First-principles data

We ran PBEsol on vacancy-compensated Ca-doped Pca2₁ Hf₀.₅Zr₀.₅O₂, Ca on 3.12% of cation sites and vacancies on 1.56% of O sites ((001)-oriented film at 0% biaxial strain, single Zr₁₆Hf₁₅CaO₆₃ special quasirandom structure, lowest unconstrained polarization-switching path found for 32 formula units) (remark: not checked against measurements) and found that its polarisation switching barrier is 33.4 meV per formula unit.
We ran rev-vdW-DF2 on CH₂CC/RuAl(100) (Al-terminated) (remark: this method missed its lab check) and found that its energy of formation from CH₄(g) and H₂(g) is 4.22 eV.
We ran HSE06-D3(BJ)//r2SCAN+rVV10 on the etch step (*Ge)2(*SiCl)GeCl + HCl(g) → (*Ge)2GeCl2 + *SiHCl (HCl breaking the Ge-Si dimer bond) on Cl-covered Si₀.₅Ge₀.₅(100) surface (2×1, 1 Cl on each dimer atom) (reactant geometry at Ge: r(Ge–Cl) = 2.16, r(Ge–Ge) = 2.44 and 2.45, r(Ge–Si) = 2.47 Å, scissile bond 2.47 Å, A_cell = 1.22 nm²) (remark: its k-points omit Γ, so the gap may be too wide; one random arrangement of the alloy) and found that its computed pre-reaction bandgap of the thin slab with surface states is 1.89 eV, its slab HOMO energy vs. vacuum before the reaction step is -6.61 eV, its slab LUMO energy vs. vacuum before the reaction step is -4.71 eV, its computed thin-slab band gap including surface states at the transition state is 1.79 eV and its computed bandgap of the thin slab with surface states in the adsorbed-product configuration is 1.93 eV.
When Y on Hf's site in monoclinic HfO2 (P21/c) (charge -1, no free-carrier scattering, 1e20 defects/cm³) is calculated with HSE06 (partly with r2SCAN force constants) + T-matrix and Boltzmann transport (remark: the same calculation in r2SCAN missed its lab check on dopants that give free carriers; the defect's scattering is probably a little low; the host's anharmonic force constants fit less well than usual), the mean defect-induced phonon scattering rate at 1.5 THz is 0.65 ns⁻¹, the mean defect-induced phonon scattering rate at 2 THz is 1.9 ns⁻¹, the mean defect-induced phonon scattering rate at 3 THz is 12 ns⁻¹, the mean defect-induced phonon scattering rate at 4 THz is 43 ns⁻¹, the mean defect-induced phonon scattering rate at 6 THz is 49 ns⁻¹ and the mean defect-induced phonon scattering rate at 8 THz is 87 ns⁻¹.
When Sr on Ga's site in wurtzite GaN (P63mc) (in its lowest form at each charge) is calculated with r2SCAN (remark: not checked against measurements), the V_rel (q = -1, EF = VBM) is 15.6 Å³, the trace of the relaxation volume tensor for q = -1, EF at the CBM is 9.9 Å³, the change in formation energy per unit tensile biaxial strain in the (001) plane for charge state -1 with the Fermi level at the valence band maximum is -299 meV/% and the ∂E_form/∂ε for [100] uniaxial loading with free lateral relaxation, tensile strain positive, charge -1, Fermi energy at the VBM is -101 meV/%.
We ran HSE06 on Ga-site Ni (Ni(Ga)) in monoclinic Ga₂O₃ (charge -1, spin 1, on the Ga site with 6 O at a mean 2.00 Å, about Cs symmetry, nucleus: O with 2 Ga at 1.80 Å and 1 Ni at 2.01 Å, 2.01 Å from the atom with the most spin) and found that its a_iso(¹⁷O) is -28.7 MHz, its anisotropic ¹⁷O hyperfine coupling constant b (A∥ = a + 2b) is -3.33 MHz, its CQ(¹⁷O) is 6.52 MHz, its quadrupole asymmetry parameter is 0.26, its Voronoi atomic spin population ρ is 0.030 electrons and its spin-up minus spin-down s occupation in the atom's PAW sphere is 0.006 electrons.
When the reaction [C2H3O2]* + Hf(NEtMe)4 → NEtMe* + [C2H3O2]Hf(NEtMe)3 (Hf(NEtMe)4 = tetrakis(ethylmethylamido)hafnium) at a full inhibitor layer of acetic acid (bound by AcOH + OH* → C2H3O2* + H2O; 3.4 per nm²) on a-SiO₂ (4.1 OH/nm²) (1.45 nm² surface unit cell, gas-phase pressure of 10 Pa) is calculated with transition-state theory on HSE06-D3(BJ)//r2SCAN+rVV10 (remark: not checked against measurements; an unconfirmed saddle; one patch of a glass that a learned potential made; the slab has a lower form; with estimated vibrations), the log10 of the forward rate constant from the adsorbed state (s⁻¹) at 250 °C is 4.6.
We ran transition-state theory on rev-vdW-DF2//r2SCAN+rVV10 on the reaction SiH2Cl2(g) → SiHCl2* + H* (dissociative adsorption) at two neighbouring rebonded atoms at a step's foot (bare Si and bare Si) on otherwise H-covered Si(001)-2×1 with rebonded SB steps (4.73 nm² cell) (remark: r2SCAN+rVV10 missed its lab check on barriers; a barrierless path may exist) and found that its log10(rate/s⁻¹) per free site from the gas at 1 Torr, 600 °C is 4.5, its log10(rate/s⁻¹) per free site from the gas at 1 Torr, 800 °C is 4.1 and its log10(rate/s⁻¹) per free site from the gas at 1 Torr, 1000 °C is 3.9.